Crystal, System, Functional, Remark, Quadrupole coupling C_Q of ⁷¹Ga [MHz]
a-InGaZnO4 (cooling rate 3 K/ps), "Ga atom (bonded to 4 O; 3.96 Å from the defect) at an O vacancy (charge 0; the missing O was bonded to 1 In, 1 Ga and 2 Zn; nearest metals In at 1.5 Å, Ga at 1.8 Å, Zn at 2.2 Å, Zn at 2.7 Å and Ga at 3.5 Å)", LAK on r2SCAN geometries, such values missed their lab check; a learned potential made the glass; includes a lasting rearrangement of the glass, -13.4